Computed values

We ran r²SCAN on magnesium gallium oxide in No. 91 and found that its isochoric specific heat at 298 K is 0.557 J/(g K).
When Li₂SeO₄·H₂O in No. 4 is calculated with r²SCAN, the isochoric specific heat at 298 K is 0.905 J/(g K).
We ran r²SCAN+U on CaMnTi(PO₄)₃ in No. 9 and found that its isochoric specific heat at 298 K is 0.690 J/(g K).
We ran r²SCAN on zirconium(IV) selenide in No. 11 and found that its isochoric specific heat at 298 K is 0.285 J/(g K).
We ran r²SCAN+U on NiCrO(PO4) in C2/c and found that its isochoric specific heat at 298 K is 0.599 J/(g K).
When perovskite sodium metaantimonate is calculated with r²SCAN, the isochoric specific heat at 298 K is 0.499 J/(g K).
When CaGeSeO₆ in No. 163 is calculated with r²SCAN, the isochoric specific heat at 298 K is 0.544 J/(g K).
When Mg6ZrO8 in Fm-3m is calculated with r²SCAN, the isochoric specific heat at 298 K is 0.780 J/(g K).
When Co(BF₄)F in No. 15 is calculated with r²SCAN+U, the isochoric specific heat at 298 K is 0.763 J/(g K).
When Sr₄SnS₅ in No. 79 is calculated with r²SCAN+rVV10, the isochoric specific heat at 298 K is 0.376 J/(g K).
When SrNi₂(PO₄)₂ in No. 2 is calculated with r²SCAN+U, the isochoric specific heat at 298 K is 0.558 J/(g K).
We ran r²SCAN+rVV10 on MgZnTeSe in No. 160 and found that its isochoric specific heat at 298 K is 0.317 J/(g K).